First-principles data

Task: estimate the rev-vdW-DF2 result for Sc(Me-amd)3 adsorbed on Sc/Si-terminated ScSi(010) (axes c < a < b) (Me-amd: N,N'-dimethylacetamidinate).
Answer: d_min(Sc–Si), adsorbate Sc to surface Si 2.82 Å, minimum Sc-Sc bond length between adsorbate and surface 3.35 Å, d_min(N–Sc), adsorbate N to surface Sc 2.29 Å, longest intra-adsorbate Sc-N bond length 2.37 Å, longest intra-adsorbate C-N bond length 1.47 Å and longest intra-adsorbate Sc-C bond length 2.70 Å